When neutral interstitial barium (Ba$_{\mathrm{i}}$) in hexagonal BaSrPt$_8$B$_2$ (space group P6/mmm, hexagonal) (36-atom simulation cell) is calculated with HSE06 (remark: doubtful: a label or description may not fit the structure that was computed), the density of states within about 0.4 eV of the Fermi energy is 0.276 states/eV per atom. We ran r2SCAN on a (110) slab of monoclinic La$_8$AuZn$_2$ (space group C2/m, monoclinic) (slab thickness = 10.0 Å) and found that its density of states within about 0.2 eV of the Fermi energy is 1.252 states/eV per atom. When a neutral boron vacancy (V$_{\mathrm{B}}$) in monoclinic Ga$_2$Al$_3$BAs$_6$ (space group Cm, monoclinic) (72-atom supercell, elemental reference states) is calculated with PET-OMat-S (machine-learned potential), the formation energy E$_f$ is 0.69 eV. We ran r2SCAN on a neutral lanthanum vacancy (V$_{\mathrm{La}}$) in tetragonal LaPdGaN (space group P4/nmm, tetragonal) (32-atom simulation cell) and found that its density of states within about 0.4 eV of the Fermi energy is 0.296 states/eV per atom. We ran mTASK on a 2D sheet of rhombohedral ZrTi$_3$Te$_8$ (space group R$\bar{3}$m, rhombohedral) (N = 2 layers) (remark: doubtful) and found that its density of states within about 0.2 eV of the Fermi energy is 0.203 states/eV per atom. We ran BLYP on a (10$\bar{1}$0) slab of hexagonal YCoGa (space group P$\bar{6}$2m, hexagonal) (slab thickness = 17.9 Å) (remark: doubtful: it includes the strain energy of another functional's geometry) and found that its surface energy is 1.25 J/m². We ran MVS on a (10$\bar{1}$0) slab of trigonal MnFe (space group P$\bar{3}$m1, trigonal) (slab thickness = 8.5 Å) and found that its magnetic moment per atom is 2.96 Bohr magnetons per atom. When a neutral cadmium vacancy (V$_{\mathrm{Cd}}$) in cubic CdO (space group Fm$\bar{3}$m, cubic) (32-atom cell, O-rich growth conditions) is calculated with LDA (remark: doubtful: it includes the strain energy of another functional's geometry), the formation energy E$_f$ is 1.85 eV.